PET-MAD-S 1.6 (machine-learned potential) run on monoclinic C₄MoWZr₂ [P2/m], neutral Zr vacancy (VZr) (site 1 of 2), 32-atom simulation cell, with respect to the elemental phases finished: E_f = 4.84 eV
PBEsol run on rhombohedral As₃SeTe₄Y₈ [R-3m], neutral Y vacancy (VY) (next to 3 As and 3 Te), 32-atom simulation cell, with respect to the elemental phases (remark: doubtful) finished: E_f = 2.57 eV